Calculated properties

When tetragonal strontium indium phosphide Sr4InP (P4/mmm, #123) is calculated with r2SCAN, the density of states at the Fermi level is 0.45 per eV per atom.